First-principles data

At the r²SCAN level, GaInZn<sub>4</sub>O<sub>7</sub> (space group P6<sub>3</sub>/mmc) (uniaxial strain ε = +1% along [1-100]) shows a softest optical mode frequency at q = 0 (negative if unstable) of 24.93 1/cm, an average ε<sub>∞</sub> of 4.157 and a static refractive index n(0) averaged over directions of 2.039.

At the r²SCAN level, IrCsS₂ (space group R-3m, rhombohedral) shows a softest optical mode frequency at q = 0 (negative if unstable) of 62.15 1/cm, an average ε<sub>∞</sub> of 8.231 and a static refractive index n(0) averaged over directions of 2.869.

According to r²SCAN, ZnTiO3 (space group P-1) has a softest optical mode frequency at q = 0 (negative if unstable) of 93.33 1/cm, an average ε<sub>∞</sub> of 3.740 and a static refractive index n(0) averaged over directions of 1.934.

According to PET-OMAD-S (machine-learned potential), Sr<sub>2</sub>BaS<sub>3</sub> (space group Immm) has a softest optical mode frequency at q = 0 (negative if unstable) of -88.63 1/cm.

According to rVV10, Ga<sub>2</sub>IClBr<sub>4</sub> (space group P1) has a softest optical mode frequency at q = 0 (negative if unstable) of 51.23 1/cm.

According to HSE06+D3, GaS (space group R-3m) has a softest optical mode frequency at q = 0 (negative if unstable) of 75.77 1/cm.

At the optPBE-vdW level, CaSn2 (space group P-3m1) (+1.5% uniaxial strain along [11-20]) shows a softest optical mode frequency at q = 0 (negative if unstable) of 123.8 1/cm.

At the r²SCAN level, TiHgCu<sub>2</sub>Se<sub>4</sub> (space group I-42m) shows a softest optical mode frequency at q = 0 (negative if unstable) of 34.89 1/cm.

At the HSE level, B19 TiPd (space group Pmma) (+2.25% shear strain between [001] and [100]) shows a softest optical mode frequency at q = 0 (negative if unstable) of 81.79 1/cm.

At the GGA-PBEsol level, B<sub>2</sub>PAs (space group P-4m2) (+1.5% (100) biaxial strain, out-of-plane dimension fixed) shows a softest optical mode frequency at q = 0 (negative if unstable) of 246.0 1/cm.

According to r²SCAN, Al<sub>4</sub>Ag (space group I4/mmm) has a softest optical mode frequency at q = 0 (negative if unstable) of 67.24 1/cm.

At the GGA-PBEsol level, Y<sub>2</sub>CN<sub>2</sub>O<sub>2</sub> (space group P6<sub>3</sub>/mmc) shows a softest optical mode frequency at q = 0 (negative if unstable) of 21.52 1/cm, an average ε<sub>∞</sub> of 4.120, a static refractive index n(0) averaged over directions of 2.030 and a birefringence Δn (n<sub>e</sub> − n<sub>o</sub>) of 0.319.

According to PET-MAD-S 1.6+D3(BJ) (machine-learned potential), HHgCl<sub>3</sub> (space group P-1) has a softest optical mode frequency at q = 0 (negative if unstable) of 24.86 1/cm.

According to GGA-PBEsol, Sc2ZrZn (space group P4/mmm) has a softest optical mode frequency at q = 0 (negative if unstable) of 123.8 1/cm, an e-ph resistivity at 300 K (I ∥ ab) of 63.24 uOhm cm, a phonon resistivity ρ<sub>ph</sub> parallel to c at T = 300 K of 84.05 uOhm cm, an electron-phonon coupling strength λ of 0.798 and an electron mean free path λ (300 K) of 2.417 nm.

According to SevenNet-l3i5+D3(BJ) (machine-learned potential), GeAlSbSe (space group P3m1) has a softest optical mode frequency at q = 0 (negative if unstable) of 44.56 1/cm.

At the MACE-MPA-0 (machine-learned potential) level, Co<sub>2</sub>EuGe<sub>2</sub> (space group I4/mmm) shows a softest optical mode frequency at q = 0 (negative if unstable) of 108.5 1/cm.

According to r²SCAN, InBa<sub>2</sub>AsO<sub>6</sub> (space group Fm-3m) has a softest optical mode frequency at q = 0 (negative if unstable) of 130.8 1/cm.

According to r²SCAN, K<sub>2</sub>TeBr<sub>4</sub>I<sub>2</sub> (space group I4/m) (+3% (001) biaxial strain, out-of-plane dimension fixed) has a softest optical mode frequency at q = 0 (negative if unstable) of 14.20 1/cm, an average ε<sub>∞</sub> of 3.818, a static refractive index n(0) averaged over directions of 1.954 and a birefringence Δn (n<sub>e</sub> − n<sub>o</sub>) of 0.165.

According to MACE-MPA-0+D3(BJ) (machine-learned potential), Sc<sub>2</sub>SiGeSe<sub>6</sub> (space group R3) (under biaxial strain of -3% in the (0001) plane) has a softest optical mode frequency at q = 0 (negative if unstable) of 80.34 1/cm.

According to PET-OMat-S (machine-learned potential), AlGa<sub>3</sub>As<sub>2</sub>Sb<sub>2</sub> (space group Pmm2) has a softest optical mode frequency at q = 0 (negative if unstable) of 50.83 1/cm, an average lattice thermal conductivity at 300 K of 18.34 W/(m·K) and an average lattice thermal conductivity of the isotopically pure crystal at 300 K of 18.61 W/(m·K).

At the PET-OMat-S (machine-learned potential) level, AgPd<sub>2</sub>Hf (space group P4/mmm) shows a softest optical mode frequency at q = 0 (negative if unstable) of 26.43 1/cm.

At the GGA-PBEsol level, InLa<sub>3</sub>S<sub>6</sub> (space group R3) shows a softest optical mode frequency at q = 0 (negative if unstable) of 68.53 1/cm, an average ε<sub>∞</sub> of 6.994, a static refractive index n(0) averaged over directions of 2.645 and a birefringence Δn (n<sub>e</sub> − n<sub>o</sub>) of -0.064.

According to SevenNet-l3i5 (machine-learned potential), SnPtO4 (space group I41md) has a softest optical mode frequency at q = 0 (negative if unstable) of 40.58 1/cm.

According to GGA-PBEsol, Zn<sub>2</sub>MgSe<sub>2</sub>Te (space group Cm) has a softest optical mode frequency at q = 0 (negative if unstable) of 57.50 1/cm, an average lattice thermal conductivity at 300 K of 8.829 W/(m·K) and an average lattice thermal conductivity of the isotopically pure crystal at 300 K of 9.110 W/(m·K).

At the PET-OMat-S (machine-learned potential) level, InAl<sub>8</sub> (space group I4/mmm) shows a softest optical mode frequency at q = 0 (negative if unstable) of 65.91 1/cm.

At the PET-OMAD-S (machine-learned potential) level, SrScIn (space group P4/nmm) shows a softest optical mode frequency at q = 0 (negative if unstable) of 79.13 1/cm.

At the PET-MAD-S 1.6 (machine-learned potential) level, BaCa3Ge8 (space group R32) (-4.5% uniaxial strain along [0001], other dimensions held) shows a softest optical mode frequency at q = 0 (negative if unstable) of -52.91 1/cm.

At the r²SCAN level, Ga2Y2BN5 (space group Imm2) shows a softest optical mode frequency at q = 0 (negative if unstable) of -591.8 1/cm.

At the GGA-PBEsol level, Cd2MgSTe2 (space group I-4m2) shows a softest optical mode frequency at q = 0 (negative if unstable) of 37.44 1/cm.

According to HSE, Sc<sub>3</sub>Y<sub>2</sub>N<sub>5</sub> (space group C2/m) has a softest optical mode frequency at q = 0 (negative if unstable) of 143.4 1/cm.

At the CHGNet 0.3.0 (machine-learned potential) level, Be<sub>2</sub>Hg<sub>2</sub>CdO<sub>5</sub> (space group R3m) shows a softest optical mode frequency at q = 0 (negative if unstable) of -69.11 1/cm.

At the PET-OMat-S (machine-learned potential) level, half-Heusler PdErSb shows a softest optical mode frequency at q = 0 (negative if unstable) of 136.2 1/cm.